## ordered Cs0.5K0.5ZnSb0.75P0.25 (Cm), +0.8% strain applied along the [001] axis
HSE results
volume: 32.7 Å³ per atom